Relaxed structures from a DFT study of a free-standing (001) film of 6 cation layers cut from monoclinic (P21/c) HfO2; 2×1 cell, bare, doped with 1 Y for Hf and 1 interstitial H per 53 Å² cell

They can include metastable forms, forms that only their symmetry keeps from distorting, and reference structures, such as a clean host or a free molecule. Many lattices were held, and may come from another functional. Learned potentials proposed many of the starting structures, and made any amorphous part.

A film (1 H, 23 Hf, 48 O and 1 Y atoms), relaxed in r2SCAN+rVV10:
73
Lattice="10.1736 0 0 0 5.1829 0 0 0 29.3" pbc="T T F"
O 4.03 1.531 6.979
O 9.115 1.532 6.982
O 1.242 4.189 7.326
O 6.332 4.188 7.325
Hf 2.805 0.256 7.888
Hf 7.892 0.256 7.892
Hf 0.071 2.786 8.135
Hf 5.159 2.784 8.133
O 1.575 1.566 8.637
O 6.661 1.564 8.64
O 3.581 3.89 9.036
O 8.667 3.89 9.043
O 3.944 1.226 9.543
O 9.03 1.225 9.548
O 0.803 3.529 10.062
O 5.89 3.529 10.061
Hf 2.473 2.387 10.447
Hf 7.559 2.386 10.451
Hf 4.716 4.973 10.833
Hf 9.801 4.971 10.838
O 1.27 0.949 11.211
O 6.358 0.95 11.214
O 3.138 3.888 11.772
O 8.223 3.887 11.782
O 3.6 1.362 12.105
O 8.686 1.363 12.113
O 0.369 4.291 12.726
O 5.457 4.294 12.722
Hf 2.059 0.244 13.053
Hf 7.145 0.245 13.061
Hf 4.274 2.826 13.466
Hf 9.352 2.829 13.476
O 0.863 1.706 13.8
O 5.958 1.708 13.801
O 2.711 3.935 14.418
O 7.792 3.938 14.437
O 3.187 1.278 14.705
O 8.273 1.276 14.719
O 5.027 3.505 15.341
O 10.109 3.514 15.355
Hf 1.628 2.395 15.659
Hf 6.719 2.39 15.679
Hf 3.847 4.978 16.078
Hf 8.912 4.975 16.099
O 0.426 0.928 16.414
O 5.542 0.914 16.405
O 2.29 3.865 17.018
O 7.374 3.863 17.061
O 2.744 1.335 17.328
O 7.858 1.353 17.356
O 4.628 4.268 17.923
O 9.679 4.306 17.982
Hf 6.303 0.235 18.308
Hf 1.15 0.277 18.28
Hf 3.433 2.827 18.64
Hf 8.476 2.83 18.76
O 5.031 1.621 19.022
O 0.038 1.744 19.094
O 6.93 3.945 19.646
O 1.932 4.009 19.572
O 7.396 1.334 20.011
O 2.365 1.383 20.07
O 4.25 3.57 20.498
O 9.354 3.591 20.612
Hf 5.823 2.396 20.94
Hf 0.862 2.651 20.914
Hf 3.181 5.042 21.176
Y 7.993 4.928 21.484
O 4.764 0.911 21.811
O 10.144 1.074 21.984
O 1.813 3.975 22.164
H 0.537 0.354 22.321
O 6.852 3.342 22.293

A film (1 H, 23 Hf, 48 O and 1 Y atoms), relaxed in r2SCAN+rVV10:
73
Lattice="10.1736 0 0 0 5.1829 0 0 0 29.5" pbc="T T F"
O 4.034 1.515 7.009
O 9.119 1.515 7.01
O 1.249 4.171 7.348
O 6.337 4.172 7.352
Hf 2.809 0.24 7.917
Hf 7.896 0.241 7.919
Hf 0.077 2.771 8.16
Hf 5.164 2.769 8.161
O 1.576 1.547 8.667
O 6.663 1.547 8.67
O 3.587 3.875 9.065
O 8.673 3.875 9.068
O 3.946 1.21 9.574
O 9.033 1.211 9.576
O 0.813 3.521 10.08
O 5.896 3.516 10.086
Hf 2.475 2.371 10.476
Hf 7.562 2.369 10.48
Hf 4.72 4.956 10.861
Hf 9.805 4.954 10.861
O 1.266 0.942 11.245
O 6.358 0.937 11.245
O 3.144 3.871 11.8
O 8.228 3.87 11.805
O 3.601 1.345 12.137
O 8.688 1.343 12.143
O 0.383 4.258 12.736
O 5.463 4.273 12.747
Hf 2.06 0.227 13.082
Hf 7.148 0.228 13.09
Hf 4.276 2.81 13.496
Hf 9.359 2.812 13.499
O 0.854 1.667 13.845
O 5.958 1.688 13.834
O 2.715 3.918 14.447
O 7.801 3.918 14.457
O 3.186 1.262 14.738
O 8.275 1.261 14.755
O 5.034 3.498 15.368
O 10.132 3.52 15.357
Hf 1.628 2.373 15.698
Hf 6.721 2.378 15.705
Hf 3.834 4.957 16.108
Hf 8.931 4.956 16.126
O 5.528 0.909 16.439
O 0.413 0.945 16.484
O 2.296 3.843 17.053
O 7.389 3.847 17.069
O 2.752 1.319 17.364
O 7.846 1.321 17.403
O 9.731 4.223 17.972
O 4.625 4.26 17.958
Hf 6.27 0.224 18.308
Hf 1.173 0.262 18.354
Hf 3.409 2.815 18.701
Hf 8.539 2.797 18.756
O 5.088 1.653 19.093
O 10.133 1.609 19.194
O 6.969 3.943 19.633
O 1.964 4.012 19.627
O 2.407 1.369 20.044
O 7.403 1.297 20.147
O 4.271 3.572 20.555
O 9.293 3.63 20.589
Hf 5.822 2.418 21
Y 0.86 2.599 21.149
Hf 3.21 5.087 21.204
Hf 8.006 4.878 21.293
O 4.763 1.013 21.897
O 9.611 0.818 22.128
O 6.86 3.624 22.248
O 1.826 4.297 22.297
H 0.13 0.228 22.491

A film (1 H, 23 Hf, 48 O and 1 Y atoms), relaxed in r2SCAN+rVV10:
73
Lattice="10.1736 0 0 0 5.1829 0 0 0 30.2" pbc="T T F"
O 4.043 1.47 6.979
O 9.131 1.469 6.978
O 1.272 4.12 7.3
O 6.359 4.121 7.298
Hf 2.818 0.196 7.887
Hf 7.906 0.196 7.885
Hf 0.095 2.73 8.119
Hf 5.182 2.731 8.119
O 1.577 1.492 8.647
O 6.666 1.494 8.643
O 3.608 3.835 9.029
O 8.694 3.834 9.028
O 3.952 1.173 9.548
O 9.04 1.172 9.546
O 0.843 3.501 10.026
O 5.929 3.499 10.024
Hf 2.483 2.329 10.449
Hf 7.572 2.329 10.447
Hf 4.734 4.911 10.822
Hf 9.823 4.913 10.824
O 1.261 0.927 11.241
O 6.351 0.923 11.232
O 3.162 3.829 11.767
O 8.25 3.832 11.766
O 3.605 1.294 12.118
O 8.694 1.3 12.112
O 0.419 4.186 12.679
O 5.507 4.182 12.672
Hf 2.068 0.184 13.065
Hf 7.159 0.18 13.055
Hf 4.289 2.77 13.462
Hf 9.378 2.771 13.468
O 5.928 1.585 13.848
O 0.84 1.588 13.865
O 2.734 3.867 14.417
O 7.822 3.869 14.421
O 3.184 1.221 14.726
O 8.279 1.219 14.709
O 0.002 3.531 15.294
O 5.091 3.53 15.277
Hf 1.639 2.345 15.689
Hf 6.722 2.331 15.669
Hf 3.863 4.913 16.09
Hf 8.941 4.927 16.094
O 0.374 0.978 16.536
O 5.449 0.977 16.508
O 2.313 3.845 17.027
O 7.393 3.825 17.032
O 2.744 1.288 17.35
O 7.829 1.293 17.302
O 4.719 4.069 17.881
O 9.79 4.11 17.897
Hf 1.208 0.163 18.297
Hf 6.275 0.202 18.318
Hf 3.495 2.724 18.734
Hf 8.451 2.806 18.694
O 4.864 1.298 19.281
O 9.895 1.295 19.307
O 1.894 3.817 19.559
O 7.201 4.125 19.636
O 7.343 1.45 19.848
O 2.233 1.208 19.99
O 4.294 3.536 20.54
O 9.408 3.539 20.59
Hf 8.707 0.227 20.803
Hf 0.872 2.458 21.012
Y 5.659 1.988 21.241
Hf 3.006 4.854 21.245
O 10.163 0.956 21.934
O 4.221 0.813 22.207
O 1.873 3.6 22.25
O 7.316 0.604 22.296
H 7.559 0.534 23.222

A film (1 H, 23 Hf, 48 O and 1 Y atoms), relaxed in r2SCAN+rVV10:
73
Lattice="10.1736 0 0 0 5.1829 0 0 0 29.5" pbc="T T F"
O 3.946 1.538 7.002
O 9.038 1.537 6.998
O 1.169 4.192 7.338
O 6.252 4.194 7.336
Hf 2.723 0.263 7.911
Hf 7.812 0.262 7.906
Hf 5.08 2.795 8.149
Hf 10.168 2.792 8.149
O 1.49 1.567 8.664
O 6.58 1.57 8.654
O 3.504 3.9 9.06
O 8.591 3.897 9.053
O 3.861 1.237 9.57
O 8.95 1.233 9.563
O 0.73 3.544 10.072
O 5.816 3.543 10.068
Hf 2.39 2.393 10.474
Hf 7.478 2.392 10.464
Hf 4.634 4.975 10.85
Hf 9.725 4.979 10.851
O 1.185 0.965 11.244
O 6.271 0.962 11.23
O 3.059 3.892 11.798
O 8.149 3.893 11.788
O 3.517 1.364 12.142
O 8.604 1.365 12.126
O 0.301 4.283 12.731
O 5.387 4.281 12.721
Hf 1.978 0.249 13.085
Hf 7.063 0.247 13.07
Hf 4.198 2.835 13.493
Hf 9.275 2.834 13.483
O 0.771 1.693 13.837
O 5.87 1.699 13.824
O 7.723 3.942 14.437
O 2.637 3.937 14.452
O 8.192 1.276 14.728
O 3.092 1.287 14.757
O 10.046 3.529 15.347
O 4.988 3.565 15.336
Hf 1.54 2.402 15.692
Hf 6.639 2.379 15.7
Hf 3.773 4.969 16.115
Hf 8.832 4.976 16.096
O 5.387 1.003 16.441
O 0.367 0.931 16.466
O 7.369 3.811 17.057
O 2.159 3.868 17.06
O 7.873 1.342 17.363
O 2.685 1.338 17.451
O 4.464 4.2 17.94
O 9.67 4.23 17.956
Hf 1.118 0.202 18.287
Y 6.202 0.21 18.387
Hf 8.506 2.788 18.697
Hf 3.364 2.8 18.765
O 10.154 1.627 19.187
O 5.001 1.773 19.301
O 7.055 3.844 19.739
O 1.915 4.017 19.69
O 7.413 1.315 20.278
O 2.312 1.374 20.298
O 9.415 3.651 20.561
O 4.299 3.727 20.68
Hf 5.91 2.596 20.998
Hf 0.678 2.397 21.092
Hf 2.917 4.905 21.317
Hf 8.226 4.984 21.333
O 4.707 0.996 22.039
O 9.747 1.012 21.985
O 1.76 3.67 22.281
O 6.856 3.911 22.299
H 5.287 0.367 22.502

A film (1 H, 23 Hf, 48 O and 1 Y atoms), relaxed in r2SCAN+rVV10:
73
Lattice="10.1736 0 0 0 5.1829 0 0 0 29.3" pbc="T T F"
O 4.026 1.522 6.997
O 9.113 1.522 6.989
O 1.252 4.176 7.317
O 6.335 4.177 7.32
Hf 2.8 0.248 7.902
Hf 7.887 0.25 7.898
Hf 0.075 2.782 8.133
Hf 5.161 2.783 8.138
O 1.562 1.549 8.656
O 6.65 1.55 8.655
O 3.586 3.886 9.046
O 8.673 3.886 9.04
O 3.934 1.223 9.567
O 9.023 1.224 9.556
O 0.818 3.545 10.044
O 5.903 3.543 10.051
Hf 2.464 2.381 10.464
Hf 7.554 2.38 10.459
Hf 4.713 4.963 10.843
Hf 9.802 4.965 10.835
O 1.25 0.968 11.243
O 6.337 0.966 11.242
O 3.141 3.88 11.782
O 8.229 3.883 11.777
O 3.586 1.347 12.141
O 8.679 1.353 12.122
O 0.393 4.247 12.693
O 5.477 4.249 12.709
Hf 2.046 0.233 13.076
Hf 7.142 0.236 13.07
Hf 4.274 2.82 13.484
Hf 9.355 2.824 13.478
O 5.916 1.647 13.854
O 0.838 1.659 13.856
O 2.718 3.927 14.433
O 7.801 3.923 14.426
O 8.263 1.28 14.722
O 3.165 1.27 14.765
O 5.042 3.528 15.336
O 10.167 3.586 15.303
Hf 1.619 2.402 15.69
Hf 6.699 2.353 15.713
Hf 3.861 4.972 16.104
Hf 8.888 4.96 16.093
O 5.47 0.948 16.502
O 0.354 1.063 16.514
O 7.36 3.834 17.019
O 2.322 3.853 17.059
O 7.8 1.211 17.329
O 2.768 1.335 17.456
O 4.692 4.168 17.938
O 9.762 4.272 17.889
Hf 1.18 0.17 18.242
Hf 6.326 0.149 18.357
Hf 3.509 2.838 18.735
Y 8.627 2.677 18.752
O 5.077 1.567 19.15
O 0.362 1.576 19.422
O 2.236 4.27 19.648
O 6.997 3.883 19.72
O 7.427 1.154 20.143
O 4.351 3.441 20.667
O 9.519 3.674 20.68
O 2.524 1.537 20.77
Hf 5.945 2.291 21.056
H 3.17 2.068 21.282
Hf 0.59 2.311 21.34
Hf 3.2 4.816 21.42
Hf 8.112 4.818 21.371
O 4.827 0.856 21.923
O 9.53 0.99 22.099
O 7.002 3.479 22.3
O 1.89 3.647 22.311

A film (1 H, 23 Hf, 48 O and 1 Y atoms), relaxed in r2SCAN+rVV10:
73
Lattice="10.1736 0 0 0 5.1829 0 0 0 29.3" pbc="T T F"
O 4.018 1.523 6.986
O 9.103 1.525 6.986
O 1.237 4.179 7.321
O 6.326 4.177 7.318
Hf 2.793 0.249 7.895
Hf 7.88 0.249 7.893
Hf 0.064 2.781 8.133
Hf 5.152 2.781 8.132
O 6.643 1.55 8.648
O 1.558 1.554 8.645
O 3.574 3.884 9.04
O 8.661 3.886 9.041
O 3.928 1.221 9.554
O 9.015 1.222 9.552
O 5.89 3.536 10.048
O 0.802 3.534 10.051
Hf 2.459 2.38 10.454
Hf 7.544 2.377 10.456
Hf 4.706 4.962 10.836
Hf 9.79 4.963 10.834
O 1.248 0.956 11.225
O 6.332 0.958 11.233
O 3.131 3.879 11.778
O 8.216 3.879 11.776
O 3.583 1.348 12.124
O 8.669 1.349 12.119
O 0.37 4.264 12.706
O 5.467 4.251 12.7
Hf 2.036 0.238 13.061
Hf 7.136 0.228 13.068
Hf 4.264 2.82 13.473
Hf 9.344 2.821 13.476
O 0.836 1.675 13.827
O 5.918 1.656 13.838
O 2.699 3.926 14.425
O 7.791 3.921 14.431
O 3.152 1.269 14.738
O 8.264 1.272 14.727
O 10.131 3.539 15.324
O 5.042 3.552 15.311
Hf 1.606 2.387 15.687
Hf 6.7 2.372 15.684
Hf 3.796 4.946 16.075
Hf 8.927 4.975 16.121
O 0.434 0.97 16.482
O 5.397 1.002 16.465
O 7.329 3.864 17.015
O 2.318 3.808 17.059
O 7.776 1.26 17.331
O 2.802 1.283 17.44
O 4.646 4.149 17.915
O 9.778 4.281 17.911
Hf 6.229 0.156 18.204
Hf 1.208 0.194 18.341
Hf 3.474 2.75 18.761
Y 8.532 2.808 18.769
O 0.119 1.58 19.254
O 5.317 1.654 19.302
O 2.021 3.939 19.647
O 7.245 4.441 19.717
O 2.472 1.302 20.188
O 4.39 3.669 20.56
O 7.589 1.604 20.807
O 9.467 3.536 20.802
Hf 0.835 2.322 21.113
H 8.225 2.154 21.316
Hf 5.674 2.363 21.291
Hf 3.094 4.899 21.343
Hf 8.238 4.869 21.461
O 9.877 0.943 21.989
O 4.547 0.986 22.096
O 1.959 3.594 22.262
O 6.892 3.682 22.314

A film (1 H, 23 Hf, 48 O and 1 Y atoms), relaxed in r2SCAN+rVV10:
73
Lattice="10.1736 0 0 0 5.1829 0 0 0 29.3" pbc="T T F"
O 4.04 1.48 6.995
O 9.126 1.5 7.038
O 1.238 4.149 7.314
O 6.379 4.136 7.336
Hf 2.805 0.215 7.901
Hf 7.908 0.226 7.945
Hf 5.187 2.75 8.129
Hf 0.103 2.759 8.166
O 1.584 1.519 8.679
O 6.642 1.504 8.692
O 3.564 3.796 8.995
O 8.684 3.843 9.098
O 3.948 1.134 9.551
O 8.994 1.182 9.616
O 5.863 3.506 10.069
O 0.872 3.572 10.051
Hf 2.603 2.427 10.425
Hf 7.515 2.345 10.516
Hf 9.696 4.839 10.859
Hf 4.746 4.97 10.93
O 6.352 0.953 11.328
O 1.09 1.136 11.255
H 0.489 1.816 11.596
O 3.183 3.875 11.752
O 8.107 3.878 11.792
O 3.626 1.399 12.091
O 8.702 1.343 12.204
O 0.294 4.126 12.631
O 5.463 4.263 12.802
Y 2.058 0.15 13.196
Hf 7.154 0.218 13.18
Hf 4.3 2.768 13.577
Hf 9.347 2.802 13.647
O 5.962 1.652 13.936
O 0.809 1.71 13.991
O 7.811 3.937 14.54
O 2.803 3.816 14.592
O 3.251 1.263 14.886
O 8.271 1.272 14.859
O 5.121 3.54 15.422
O 0.021 3.617 15.412
Hf 1.665 2.376 15.798
Hf 6.725 2.376 15.826
Hf 3.879 4.938 16.212
Hf 8.957 4.98 16.235
O 5.543 0.931 16.584
O 0.424 0.98 16.609
O 7.43 3.839 17.161
O 2.326 3.851 17.169
O 2.782 1.312 17.515
O 7.865 1.313 17.525
O 4.681 4.212 18.043
O 9.765 4.226 18.049
Hf 1.213 0.236 18.455
Hf 6.291 0.228 18.459
Hf 3.451 2.813 18.833
Hf 8.55 2.815 18.838
O 5.102 1.646 19.246
O 0.016 1.645 19.261
O 1.989 3.976 19.737
O 7.079 3.972 19.733
O 2.338 1.313 20.254
O 7.422 1.31 20.257
O 9.45 3.649 20.643
O 4.364 3.65 20.634
Hf 0.762 2.413 21.166
Hf 5.848 2.414 21.16
Hf 3.124 4.947 21.395
Hf 8.211 4.949 21.398
O 4.672 1.023 21.978
O 9.758 1.022 21.986
O 1.901 3.674 22.305
O 6.983 3.676 22.302

A film (1 H, 23 Hf, 48 O and 1 Y atoms), relaxed in r2SCAN+rVV10:
73
Lattice="10.1736 0 0 0 5.1829 0 0 0 29.3" pbc="T T F"
O 4.049 1.509 7.003
O 9.131 1.511 7.019
O 1.271 4.165 7.322
O 6.368 4.16 7.334
Hf 2.819 0.239 7.911
Hf 7.91 0.235 7.927
Hf 5.187 2.767 8.147
Hf 0.096 2.779 8.15
O 1.577 1.538 8.675
O 6.67 1.533 8.686
O 3.615 3.874 9.042
O 8.695 3.875 9.071
O 3.95 1.212 9.566
O 9.047 1.217 9.592
O 0.853 3.567 10.042
O 5.933 3.54 10.061
Hf 2.487 2.379 10.466
Hf 7.579 2.375 10.487
Hf 4.752 4.962 10.843
Hf 9.841 4.966 10.87
O 1.267 0.992 11.287
O 6.344 0.977 11.265
O 3.151 3.903 11.772
O 8.239 3.909 11.809
O 3.623 1.377 12.119
O 8.663 1.372 12.167
O 0.45 4.186 12.698
O 5.458 4.272 12.73
Hf 2.184 0.176 13.054
Hf 7.113 0.26 13.118
Hf 4.292 2.806 13.549
Hf 9.251 2.919 13.502
O 0.667 1.455 13.883
O 5.946 1.675 13.904
H 0.083 0.764 14.233
O 2.76 3.933 14.425
O 7.692 3.926 14.448
O 3.202 1.231 14.692
O 8.283 1.277 14.803
O 10.054 3.667 15.241
O 5.035 3.516 15.406
Hf 6.71 2.385 15.786
Y 1.613 2.451 15.83
Hf 3.861 4.999 16.179
Hf 8.903 4.964 16.252
O 5.521 0.951 16.546
O 0.355 0.897 16.623
O 7.389 3.82 17.137
O 2.382 3.964 17.194
O 2.802 1.327 17.535
O 7.831 1.301 17.502
O 9.787 4.116 17.989
O 4.706 4.215 18.001
Hf 1.208 0.219 18.43
Hf 6.27 0.228 18.454
Hf 3.459 2.84 18.814
Hf 8.538 2.784 18.835
O 5.103 1.659 19.237
O 10.147 1.586 19.271
O 1.969 3.953 19.732
O 7.087 3.984 19.71
O 2.322 1.301 20.247
O 7.409 1.315 20.258
O 9.449 3.644 20.616
O 4.368 3.675 20.611
Hf 0.756 2.404 21.154
Hf 5.834 2.418 21.153
Hf 3.107 4.947 21.387
Hf 8.216 4.95 21.381
O 4.65 1.036 21.97
O 9.751 1.019 21.989
O 1.894 3.665 22.297
O 6.978 3.684 22.283

A film (1 H, 23 Hf, 48 O and 1 Y atoms), relaxed in r2SCAN+rVV10:
73
Lattice="10.1736 0 0 0 5.1829 0 0 0 29.3" pbc="T T F"
O 4.034 1.54 7.026
O 9.119 1.57 7.01
O 1.238 4.213 7.411
O 6.339 4.191 7.351
Hf 7.893 0.274 7.897
Hf 2.81 0.274 7.95
Hf 0.063 2.798 8.196
Hf 5.165 2.793 8.174
O 1.58 1.591 8.696
O 6.659 1.557 8.681
O 3.589 3.894 9.083
O 8.689 3.951 9.062
O 3.941 1.222 9.595
O 9.048 1.28 9.562
O 5.897 3.524 10.094
O 0.78 3.513 10.19
Hf 2.47 2.388 10.51
Hf 7.54 2.359 10.516
Hf 9.77 5.021 10.833
Hf 4.724 4.96 10.866
O 1.306 0.946 11.284
O 6.323 0.949 11.276
O 3.129 3.897 11.832
O 8.235 3.857 11.771
O 8.648 1.208 12.106
O 3.672 1.389 12.161
O 5.451 4.267 12.766
O 0.355 4.486 12.876
Hf 7.134 0.176 13.147
Hf 2.263 0.265 13.143
H 10.148 0.008 13.434
Y 9.333 2.715 13.557
Hf 4.329 2.807 13.584
O 0.986 1.596 13.934
O 5.997 1.677 13.888
O 2.76 3.925 14.502
O 7.733 3.923 14.569
O 8.26 1.179 14.844
O 3.294 1.26 14.808
O 5.065 3.479 15.441
O 0.023 3.538 15.485
Hf 6.753 2.349 15.791
Hf 1.645 2.352 15.785
Hf 3.88 4.939 16.205
Hf 8.937 4.914 16.224
O 5.555 0.894 16.543
O 0.44 0.925 16.557
O 2.34 3.824 17.137
O 7.41 3.798 17.174
O 2.788 1.295 17.465
O 7.871 1.287 17.499
O 4.665 4.223 18.038
O 9.737 4.234 18.075
Hf 1.206 0.215 18.421
Hf 6.297 0.21 18.435
Hf 3.452 2.795 18.803
Hf 8.537 2.789 18.828
O 0.033 1.649 19.213
O 5.117 1.647 19.203
O 1.982 3.956 19.705
O 7.067 3.958 19.728
O 2.346 1.292 20.209
O 7.427 1.293 20.234
O 4.353 3.622 20.612
O 9.432 3.607 20.642
Hf 0.766 2.39 21.131
Hf 5.848 2.399 21.133
Hf 3.119 4.926 21.362
Hf 8.204 4.923 21.382
O 4.673 0.997 21.938
O 9.772 0.987 21.944
O 1.901 3.648 22.274
O 6.974 3.651 22.29
